* Ni8GeSi2 (space group Immm): r²SCAN formation energy -0.36 eV per atom
* orthorhombic Mn3Cs2S4 (space group Ibam): HSE06 theoretical band gap 3.47 eV
* BaN2 (space group C2/c), (20-3) surface: r²SCAN surface energy 0.59 J/m²
* MnGa2 (space group P4/mmm): r²SCAN shear modulus 47 GPa, Young's modulus 116 GPa
* hexagonal LiSiB (space group P63mc), light: 638, lifetime: 1, gap: G0W0, bands: semilocal: G0W0@r2SCAN, without spin-orbit coupling theoretical band gap in the cell 1.36 eV
* Cu2SiSeS2 (space group Imm2): r²SCAN net magnetic moment 0.00 μB per atom
* α-rhombohedral boron: r2SCAN+rVV10 net magnetic moment 0.00 μB per atom
* chalcopyrite cadmium silicon arsenide, start: r²SCAN: GW (G0W0@r2SCAN) theoretical band gap 1.57 eV [experiment: band gap 1.6 eV]